bare NiSi(010), in the setting Pnma, whose b is the shortest axis, surface Ni atom (bonded to 4 Si, and to F of the adsorbate; 0.1 Å above the adsorbate-free surface's top heavy atom) beside intact adsorbed WF6, coverage 0.89 per nm²; r2SCAN ΔSCF on r2SCAN+rVV10 geometries (remark: its lab check passed, but had no case like this; the thin slab distorts; the surface is metastable, as it has a lower form; partly dissociated, with a bond stretched by over 18%; its calibration, in a metal, may not carry over; at best metastable, as a reacted form is lower); core-level Ni 2p3/2 binding energy (from the Fermi level, calibrated to one measured line): 852.73 eV
bare NiAl(110), surface Ni atom (bonded to 6 Al and 3 Ni, and to C of the adsorbate; 0.1 Å below the adsorbate-free surface's top heavy atom) beside intact adsorbed HCHO, coverage 1.08 per nm²; PBEsol ΔSCF on r2SCAN+rVV10 geometries (remark: its lab check passed, but had no case like this); core-level Ni 2p3/2 binding energy (from the Fermi level, calibrated to one measured line): 852.99 eV; core-level Ni 2p3/2 binding-energy shift (relative to the substrate's own line): 0.12 eV